Computed values

Task: estimate the DFT (r2SCAN) result for Hf2AgN (Cmcm).
Answer: average Bader volume of Hf 14.4 Å3, average Bader volume of Ag 22.1 Å3 and average Bader volume of N 11.7 Å3

Q: What does r2SCAN+U give for Sr4CuMn2O9 (P1)?
A: The average Bader volume of Sr is 16.1 Å3, the average Bader volume of Cu is 11.5 Å3, the average Bader volume of Mn is 6.5 Å3 and the average Bader volume of O is 13.2 Å3.

Task: estimate the DFT (r2SCAN) result for Ti6C3P (P21/m).
Answer: average Bader volume of Ti 10.2 Å3, average Bader volume of C 14.4 Å3 and average Bader volume of P 19.9 Å3

Q: What does DFT (r2SCAN) give for Hf3CoAl3Si2 (P-62m)?
A: The average Bader volume of Hf is 14.6 Å3, the average Bader volume of Co is 24.8 Å3, the average Bader volume of Al is 8.3 Å3 and the average Bader volume of Si is 25.1 Å3.

Task: estimate the DFT (r2SCAN) result for Cu$_{5}$SiSb (P4/mmm).
Answer: average Bader volume of Cu 12.8 Å3, average Bader volume of Si 13.7 Å3 and average Bader volume of Sb 20.7 Å3

Q: What does DFT (r2SCAN) give for CrPd$_{5}$S (P4/mmm)?
A: The average Bader volume of Cr is 11.0 Å3, the average Bader volume of Pd is 16.3 Å3 and the average Bader volume of S is 13.8 Å3.

Q: What does DFT (r2SCAN) give for MoCrNiRu (Pmmm)?
A: The average Bader volume of Mo is 13.7 Å3, the average Bader volume of Cr is 10.1 Å3, the average Bader volume of Ni is 12.0 Å3 and the average Bader volume of Ru is 15.8 Å3.

Q: What does DFT (r2SCAN) give for MnCoNiIn (F-43m)?
A: The average Bader volume of Mn is 11.7 Å3, the average Bader volume of Co is 13.3 Å3, the average Bader volume of Ni is 13.7 Å3 and the average Bader volume of In is 15.6 Å3.

Q: What does r2SCAN+rVV10 give for Y$_{6}$InSe$_{5}$ (C2/m)?
A: The average Bader volume of Y is 16.4 Å3, the average Bader volume of In is 38.2 Å3 and the average Bader volume of Se is 32.1 Å3.

Task: estimate the DFT (r2SCAN) result for MgCu$_{2}$Si (Cmcm).
Answer: average Bader volume of Mg 6.0 Å3, average Bader volume of Cu 16.6 Å3 and average Bader volume of Si 18.3 Å3

Q: What does DFT (r2SCAN) give for Zr$_{3}$Ta (Pmmn)?
A: The average Bader volume of Zr is 18.9 Å3 and the average Bader volume of Ta is 30.3 Å3.

Task: estimate the DFT (r2SCAN) result for Ca6O5F (C2/m).
Answer: average Bader volume of Ca 12.1 Å3, average Bader volume of O 15.9 Å3 and average Bader volume of F 14.0 Å3

Task: estimate the r2SCAN+rVV10 result for hexagonal AgAs2Ba2Cu (P-6m2, #187).
Answer: average Bader volume of Ba 26.6 Å3, average Bader volume of Cu 19.3 Å3, average Bader volume of Ag 23.2 Å3 and average Bader volume of As 30.5 Å3

Task: estimate the r2SCAN+U result for NaFe$_{2}$Mo$_{3}$O$_{12}$ (P-1).
Answer: average Bader volume of Na 8.9 Å3, average Bader volume of Fe 8.4 Å3, average Bader volume of Mo 11.1 Å3 and average Bader volume of O 16.8 Å3

Q: What does DFT (r2SCAN) give for LaCoRhGa$_{2}$ (P2$_{1}$/m)?
A: The average Bader volume of La is 20.9 Å3, the average Bader volume of Co is 16.6 Å3, the average Bader volume of Rh is 19.8 Å3 and the average Bader volume of Ga is 16.4 Å3.

Q: What does DFT (r2SCAN) give for NaPd$_{3}$Sn$_{2}$ (P6mm)?
A: The average Bader volume of Na is 10.0 Å3, the average Bader volume of Pd is 22.2 Å3 and the average Bader volume of Sn is 22.9 Å3.